Calculated properties

rev-vdW-DF2 run on cubic Li2AgSn [Fm-3m], in the unit cell of Rh2AgSn finished: density of states within about 0.2 eV of the Fermi level = 0.277 states/eV per atom, mean Fermi velocity = 11.01 10⁵ m/s
v2-sregTM run on hexagonal Hf4ZnGeC2 [P-6m2] (remark: doubtful: the average over energy may be far from the value at the Fermi level itself, and can even change the other way) finished: density of states within about 0.2 eV of the Fermi level = 0.418 states/eV per atom
MS-PBEl run on tetragonal LaRu2SiAs [I4mm], under 6 GPa pressure finished: density of states within about 0.2 eV of the Fermi level = 0.409 states/eV per atom
LDA+SOC run on Fe3Al [Fm-3m] finished: density of states within about 0.2 eV of the Fermi level = 1.095 states/eV per atom, largest spin moment on one atom = 2.181 μB, largest orbital moment on one atom, in size = 0.047 μB [measured: ordered moment 2.14 μB (ordered bcc, for Fe, Fe site with eight Fe neighbours)]